formula & symmetry & case & functional & remark & result \\
\hline
Co (cobalt metal) & Fm-3m & in shear on (111) along [1-10], other stresses relaxed & PBEsol & this method missed its lab check & ideal shear strength τ_max (first peak of true stress vs. strain) 7.36 GPa; theoretical shear strength normalised by the shear modulus 0.081 \\
Ru-Al compound Ru2Al3 & I4/mmm & vacancy-mediated migration of Zn, on Ru's site, paired with a vacancy of Ru, rich limits set by the pure elements or spontaneous vacancies, ignoring other compounds & RPBE on r2SCAN geometries & the same calculation in r2SCAN missed its lab check; an upper bound; diffusion in real samples may be far faster & diffusion activation energy at the equilibrium vacancy concentration under Ru-rich conditions 5.03 eV; diffusion activation energy at the equilibrium vacancy concentration under Al-rich conditions 3.35 eV \\
pristine TiN (100) facet & - & C atom (in C4H12NSi; bonded to 3 H and C; one of 2 alike) of the adsorbed product of the step SiH2(NEt2)2 → SiH2(NEt2)* + NEt2*, coverage 0.86 per nm² & RPBE ΔSCF on r2SCAN+rVV10 geometries & its lab check passed, but had no case like this; the program warned about the relaxation's electronic state; the product may have lower forms; the hole is probably overscreened in this small cell & C 1s binding energy (referenced to the Fermi level, calibrated to one measured line) 286.15 eV \\
am-InGaZnO4 with a surface OH concentration of 6.9 per nm² & - & O atom (in C2H7O3Sn; bonded to H and Sn) of the adsorbed product of the step O-Sn(OMe)3* + H2O → O-Sn(OH)(OMe)2* + MeOH (earlier: Sn(OMe)4 monomer binds at O-H and loses OMe as MeOH), coverage 0.86 per nm² & PBEsol ΔSCF on r2SCAN+rVV10 geometries & its lab check passed, but had no case like this; one small patch, and a learned potential made the glass; the surface is metastable, as it has a lower form; the product may have lower forms & O 1s BE (vs. E_vac of the adsorbate-free surface, one-point calibration to experiment) 536.72 eV; O 1s chemical shift referenced to the substrate's own O 1s line 2.08 eV \\
GaAlAs2 (P-4m2) with Te on 3.12% of the As sites (6.8×10²⁰ cm⁻³) & - & ordered alloy, periodic array of neutral dopants, at the undoped r2SCAN lattice, no spin-orbit coupling & HSE06 on r2SCAN geometries & this method missed its lab check; the sampled k-points may miss some valleys & blue shift of the absorption edge of the undoped host at the same electron concentration in jellium 0.335 eV; m*e,opt of the undoped host at matched carrier density with jellium compensation 0.323 m₀; unscreened plasma energy Ep of the undoped host with an equal conduction-electron density on a uniform positive background 1.71 eV \\
monolayer AlGaSe2Te in the α-In2Se3 structure (bottom to top: Se-Al-Te-Ga-Se) & - & the polar form is the one with its fourfold metal below, in a form with sixfold metals and the middle anion off-centre, on the polar form's lattice & PBEsol & not checked against measurements; rough, as the gap is nearly or fully closed; the gap closes away from the polar form, so it's sensitive to the k-mesh; the polar form is unstable & energy relative to the polar phase -238.44 meV per 5-atom cell \\
m-hafnium dioxide & - & Lu dopant on a Hf site adjacent to a Lu dopant on a Hf site, net spin 1 μB at charge -1 and 0 μB at charge -2, in a metastable form at charge -1 & HISS + one-dimensional multiphonon theory with HSE06 coupling & one charge is never the lowest (negative U); the pair isn't bound at some charges; the host also self-traps holes; from an extrapolated curve; near or past the s-wave limit, so it only shows fast capture; such values missed their lab check badly, and real capture can be far faster & hole capture cross-section σp at 300 K via direct multiphonon emission, defect charge q = -2 before capture 6.5e-12 cm² \\
V2N (divanadium nitride) & P-31m & Pd interstitial migration & RPBE on r2SCAN geometries & not checked against measurements & activation energy for migration within the (001) plane 1.85 eV; Em (3D) 2.89 eV; formation energy of the highest transition state for Pd migration, referenced to bulk Pd 6.77 eV \\